Simulation summary

r2SCAN+U+rVV10 predicts that monoclinic MnSO3·3H2O has a stiffness coefficient c11 of 74.4 GPa, a stiffness coefficient c12 of 34.7 GPa, a stiffness coefficient c13 of 42.3 GPa, a stiffness coefficient c22 of 62.9 GPa, a stiffness coefficient c23 of 35.4 GPa and a stiffness coefficient c33 of 89.9 GPa. r²SCAN predicts that monoclinic Ba8CuGa2 (space group C2/m) has a stiffness coefficient c44 of 11.7 GPa, a stiffness coefficient c55 of 6.7 GPa, a stiffness coefficient c66 of 12.0 GPa, a stiffness coefficient c15 of -1.1 GPa, a stiffness coefficient c25 of 0.3 GPa and a stiffness coefficient c35 of -1.9 GPa.